orthorhombic C$_{10}$H$_{10}$N$_{2}$ (No. 43) by r²SCAN+rVV10 -> splitting of the top two valence bands 0.00 eV
rhombohedral LaAg$_{3}$S$_{3}$ (No. 148) by r2SCAN -> enthalpy of formation -0.96 eV/atom
orthorhombic Pb$_{2}$FePuO$_{8}$ (No. 65) by r2SCAN -> splitting between the top valence band and the next same-spin band 0.13 eV
SrPt2Zn9 (I41/amd) by r2SCAN -> occupation n_5d per Pt atom 9.4, centre of gravity of the occupied Pt 5d states with respect to the Fermi energy -3.55 eV, occupation n_3d per Zn atom 10, centre of gravity of the occupied Zn 3d states with respect to the Fermi energy -7.54 eV
tetragonal Sc$_{5}$ZrZn$_{4}$ (No. 123) by r2SCAN -> small-sphere absorption in water over the 400–700 nm range 18 μm²/μm³, small-sphere absorption in water over the 700–1350 nm range 7.5 μm²/μm³
hexagonal Ti$_{3}$Nb (No. 194) by r2SCAN -> L* value 83, color coordinate a* -1, colour coordinate b* 5, metric chroma C*$_{ab}$ 5
tetragonal Mg$_{2}$MnPd$_{6}$ (No. 136) by r2SCAN -> Bader volume averaged over Mg sites 5.3 Å³, Bader volume averaged over Mn sites 11.5 Å³, Bader volume averaged over Pd sites 19.0 Å³
tetragonal ZrAl$_{2}$Ge (No. 139) by r2SCAN -> interband contribution to ε$_{2}$ at 0.5 eV 8.5, interband contribution to ε$_{2}$ at 0.75 eV 7.6, interband contribution to ε$_{2}$ at 1 eV 43, interband contribution to ε$_{2}$ at 1.25 eV 33, interband contribution to ε$_{2}$ at 1.5 eV 28, interband contribution to ε$_{2}$ at 2 eV 33
orthorhombic Ba$_{3}$AlP$_{3}$ (No. 64) by r²SCAN+rVV10 shifted to the HSE06 gap -> theoretical absorption threshold measured from the band-gap energy 0.14 eV, direct absorption onset at α = 10 μm⁻¹ 2.12 eV, direct-transition absorption coefficient α(589 nm) 9.4 per μm, ideal PCE at 0.5 μm absorber thickness (direct transitions only) 27.6 %
monoclinic BaAs$_{2}$ (No. 14) by r²SCAN+rVV10 -> occupation n_5p per Ba atom 6.0, band center ε_5p − E$_{VBM}$ of occupied Ba states -13.59 eV, occupation n_4s per As atom 1.7, band center ε_4s − E$_{VBM}$ of occupied As states -10.55 eV, occupation n_4p per As atom 3.9, band center ε_4p − E$_{VBM}$ of occupied As states -2.65 eV
hexagonal Re$_{2}$N (No. 194) by HSE06 -> theoretical fundamental gap including spin–orbit effects 0.00 eV
tetragonal NaCuSe (No. 129) by r2SCAN -> K$_{0}$ 46 GPa
cubic Sc$_{12}$Pt$_{6}$Bi (No. 204) by r2SCAN -> Fermi-level density of states g(E$_{F}$) in the presence of SOC 0.53 per eV per atom
orthorhombic AcAmZr$_{2}$O$_{7}$ (No. 74) by r2SCAN -> density-of-states mass of conduction electrons 9.1 m_e, CB effective density of states at 300 K 6.9e+20 cm^-3, energy of the next same-spin conduction band above the lowest conduction band 0.00 eV, energy of the opposite-spin conduction band minimum above the CBM 1.65 eV, effective mass of holes 6.4 m_e, density of states effective mass of holes 7.3 m_e
monoclinic Rb$_{2}$WF$_{7}$ (No. 15) by r²SCAN+U shifted to the HSE06 gap -> index of refraction at 13° to the a-axis for a wavelength of 589 nm 1.55, index of refraction for b-polarized light (589 nm) 1.56, index of refraction at 589 nm for light polarized 31° from the c-axis 1.57
triclinic C$_{26}$H$_{30}$N$_{2}$NiO$_{4}$P$_{2}$S$_{4}$ (No. 2) by r²SCAN+rVV10 shifted to the HSE06 gap -> n(0) 1.82, high-frequency relative permittivity 3.32, index of refraction at 589 nm 1.87, zero-frequency electronic birefringence Δn(0) 0.182, birefringence at 589 nm 0.205, Abbe number 23